Computed values

Ag atom dissolved interstitially in amorphous Al2O3, in charge state 0, mean value across supercells
functional: DFT (r2SCAN)
remark: a learned potential made the glass; charge or spin leaves the guest in some cells
Bader charge on the silver (Ag) atom at the migration transition state: 0.18 e
M_tot at the migration TS: 1 μB
distance from Ag to its nearest atom at the transition state of migration: 2.18 Å
deformation energy of the glass at the diffusion transition state: 3.47 eV

4H-SiC (P63mc), interstitial Ag, 4H polytype, charge +1, atom: Ag with 6 C at 2.11 to 2.52 Å and 6 Si at 2.26 to 2.45 Å, part of the defect
functional: DFT (r2SCAN)
ground-state Bader charge of Ag: 0.07 e

Ag atom dissolved interstitially in amorphous La2O3, in charge state +1, mean value across supercells
functional: DFT (r2SCAN)
remark: a learned potential made the glass
Bader charge on the silver (Ag) atom at the migration transition state: 0.47 e
M_tot at the migration TS: 0.0 μB
distance from Ag to its nearest atom at the transition state of migration: 2.17 Å

Ag atom dissolved interstitially in amorphous Ta39Al14N47, initially placed in the largest voids and relaxed, averaged over sites
functional: DFT (r2SCAN)
remark: a learned potential made the glass
QB(Ag), relaxed site: -0.22 e
volume assigned to silver at rest by Bader partitioning of the charge density: 17.9 Å^3
local moment on the Ag atom at its resting site: 0 μB
d_min(Ag–X) at rest, X = any neighbouring atom: 2.28 Å